Calculated properties

TiSiC2 (P63mc) (+3% [0001] uniaxial strain, lateral dimensions fixed) was studied in GW (G₀W₀@PBE), where its calculated Eg (direct) equals 1.681 eV.
Within HSE06@PBE, a 2D form of Mo2S3Se (in-plane εxx = εyy = -0.5%) is found to have a calculated Eg (direct) of 2.290 eV.
PbCdSe2 (P3m1) (2 GPa) was studied in DFT (LDA), where its calculated Eg (direct) equals 1.452 eV.
Within HSE06@PBE, Al3PAs2 (I-4m2) (under uniaxial strain of +3.6% in the [001] direction) is found to have a calculated Eg (direct) of 2.610 eV.
Within DFT (LDA), Sn3ZnO4 (R3m) (1 GPa) is found to have a calculated Eg (direct) of 1.480 eV.
Within DFT (LDA), Y2InGaO6 (P-6m2) (3 GPa) is found to have a calculated Eg (direct) of 2.784 eV.
ZrTi3O8 (C222) (under uniaxial strain of +2% in the [001] direction) was studied in GFN1-xTB (tight binding), where its calculated Eg (direct) equals 1.701 eV.
Hf2ZrGeO8 (P2) was studied in PBE+U, where its calculated Eg (direct) equals 3.663 eV.